Formula, Symmetry, Functional, Remark, Mixing energy relative to Nb2TaAu2 and Zr2TaAu2 in the I4/mmm structure [meV atom⁻¹]
Au2TaNbZr, "Cmcm, orthorhombic", vdW-DF3-opt1, doubtful: it includes the strain energy of another functional's geometry, -7.437